Calculated properties

4H-SiC (P63mc), Ti(Si)-Ga(Si) associate, 4H polytype, charge 0, spin 1/2, on the hexagonal site of Si and the quasi-cubic site of Si, about Cs symmetry, nucleus: C with 3 Si at 1.85 to 1.88 Å and 1 Ga at 2.02 Å, with the most spin, mean of 2 alike by r2SCAN on HSE06 geometries (remark: probably depends on the cell's size; in a test radical the isotropic part was over 25% off the all-electron value) -> isotropic ¹³C hyperfine coupling constant 18.7 MHz, anisotropic ¹³C HFC A_aniso (A∥ = A_iso + 2A_aniso) 13.5 MHz
C (Fd-3m), point defect Cr(C), charge -1, spin 1/2, about D2d symmetry, nucleus: C with 4 C at 1.54 to 1.56 Å, 2.95 Å from the atom with the most spin, mean of 8 alike by r2SCAN on HSE06 geometries (remark: in a test radical the isotropic part was over 25% off the all-electron value) -> isotropic ¹³C hyperfine coupling constant -2.52 MHz, anisotropic ¹³C HFC A_aniso (A∥ = A_iso + 2A_aniso) 0.79 MHz
sinoite (Si2N2O), C(N)-C(N) associate, charge -1, spin 1/2, about C1 symmetry, nucleus: C with 3 Si at 1.75 to 1.76 Å, part of the defect, 2.82 Å from the atom with the most spin by PBEsol on HSE06 geometries -> isotropic ¹³C hyperfine coupling constant 50.7 MHz, anisotropic ¹³C HFC A_aniso (A∥ = A_iso + 2A_aniso) 21.7 MHz, local spin population from Voronoi analysis 0.253 electrons
ordered Hf0.5Zr0.5O2 (Pc), Ga(Hf)-C(O) associate, polar orthorhombic phase, Hf and Zr in alternate (001) planes, charge 0, spin 1/2, on the O site with 2 Hf and 1 Zr at a mean 2.11 Å, about C1 symmetry, nucleus: C with 1 O at 1.44 Å, 1 Ga at 1.90 Å and 1 Zr at 2.31 Å, part of the defect and with the most spin by PBEsol on HSE06 geometries (remark: this charge is never the stable one) -> isotropic ¹³C hyperfine coupling constant 70.7 MHz, anisotropic ¹³C HFC A_aniso (A∥ = A_iso + 2A_aniso) 63.9 MHz, local spin population from Voronoi analysis 0.700 electrons